{"formula": "rhombohedral BSiAsN₄", "sg": "R3, rhombohedral", "xc": "MACE-MPA-0 (machine-learned potential)", "bulk modulus [GPa]": 124}